C5H8CuO5 (#14) was studied in r2SCAN+rVV10 shifted to the HSE06 gap, where its direct absorption edge (α = 1 μm⁻¹) equals 4.36 eV, its computed absorption onset relative to the band gap equals 0.10 eV, its direct absorption edge (α = 10 μm⁻¹) equals 4.41 eV, its coefficient of direct absorption for 589 nm light equals 0.00 per μm and its theoretical maximum power conversion efficiency of a 0.5 μm thick solar cell from direct absorption equals 0.0 %.